Simulation summary

According to PBEsol, SiSn [Pmm2] has a formation energy from the elements of 0.15 eV per atom. At the PBEsol level, BST 50/50 [Imm2] shows a volume per atom of 12.3 Å3/atom. At the optB88-vdW level, NbWS<sub>2</sub>Se<sub>2</sub> [P-6m2] ((0001) biaxial strain, ε = +2%) shows a DOS within ~0.2 eV of E<sub>F</sub> of 0.546 states/eV per atom, an energy relative to the unstrained structure of 11.57 meV/atom and a mean biaxial stress (tension positive) of 4.245 GPa. At the PBEsol level, LuNiP [F-43m] shows an electron effective mass m* of 0.62 m0. According to PBE, scandium orthoaluminate [I4/mcm] has a calculated density of 4.140 g/cm^3, an average nearest-neighbour interatomic distance of 1.925 Å, a lattice parameter a of 5.170 Å, a c-axis lattice parameter of 7.200 Å and a mean bond length between the Sc site and its 8 nearest neighbours of 2.392 Å. Experiment gives ScAlO3 (perovskite, Pnma) a density of 4.28 g/cm³. According to PBE, Pb<sub>2</sub>TiNbO<sub>6</sub> [P4/mmm] has a formation energy from the elements of -2.13 eV per atom. According to HSE06, SnBi2Se4 [I-4m2] has a calculated band gap of 0.00 eV. According to LAK, Ba<sub>2</sub>ZrPbO<sub>6</sub> [P4/mmm] has a calculated lowest direct bandgap of 2.778 eV.